Computed values

DD-r2SCAN gives a pair made of a Ga antisite on the Zn site and an O monovacancy in IGZO (InGaZnO4) (P2/m) (ordered cations, at the O site with nearest neighbours 3 In + 1 Zn (d_avg = 2.12 Å), spin moment 0 μB in the +3 charge state and 1 μB in the +2 charge state) (remark: one charge is never the lowest (negative U); the pair isn't bound at some charges) a total mass-weighted distortion ΔQ (+3/+2) of 3.68 amu^½ Å and a largest shift in atomic position between the relaxed +3 and +2 charge states of 0.18 Å. HSE06 gives a Re atom occupying a Hf lattice site in monoclinic hafnium oxide (N↑ − N↓ equivalent to 0 μB at q = +3 and 1 μB at q = +2) a total mass-weighted distortion ΔQ (+3/+2) of 1.99 amu^½ Å and a largest shift in atomic position between the relaxed +3 and +2 charge states of 0.13 Å. DD-r2SCAN gives interstitial C in quartz (silica) (P3221) (N↑ − N↓ equivalent to 1 μB at q = -1 and 0 μB at q = -2) a total mass-weighted distortion ΔQ (-1/-2) of 1.89 amu^½ Å and a largest shift in atomic position between the relaxed -1 and -2 charge states of 0.17 Å. r2SCAN gives Co on Ga's site in wurtzite GaN (P63mc) (net spin 5 μB at charge +1 and 4 μB at charge 0) a total mass-weighted distortion ΔQ (+1/0) of 0.79 amu^½ Å and a largest shift in atomic position between the relaxed +1 and 0 charge states of 0.05 Å. DD-r2SCAN gives a Sb atom occupying a Si lattice site in beta-silicon nitride (spin magnetic moments of 1 and 0 μB in charge states 0 and -1, respectively, metastable in charge state -1) (remark: one charge is never the lowest (negative U)) a total mass-weighted distortion ΔQ (0/-1) of 2.53 amu^½ Å and a largest shift in atomic position between the relaxed 0 and -1 charge states of 0.29 Å. HISS gives Re on Si's site in 4H-SiC (P63mc) (on the quasi-cubic site of Si, net spin 1 μB at charge +2 and 2 μB at charge +1) a total mass-weighted distortion ΔQ (+2/+1) of 0.61 amu^½ Å and a largest shift in atomic position between the relaxed +2 and +1 charge states of 0.06 Å. HSE06 predicts that interstitial H in wurtzite aluminum nitride (spin magnetic moments of 0 and 1 μB in charge states +1 and 0, respectively, metastable in charge state +1) (remark: one charge is never the lowest (negative U)) has a total mass-weighted distortion ΔQ (+1/0) of 1.93 amu^½ Å and a largest shift in atomic position between the relaxed +1 and 0 charge states of 1.00 Å. HISS predicts that Ga on Si's site next to a vacancy of Si in zinc-blende SiGe (F-43m) (an ordered alloy, net spin 1 μB at charge 0 and 0 μB at charge -1) (remark: the same atoms are lower as another defect; the spin is unsure; may be a broken-symmetry spin state) has a total mass-weighted distortion ΔQ (0/-1) of 7.24 amu^½ Å and a largest shift in atomic position between the relaxed 0 and -1 charge states of 0.64 Å.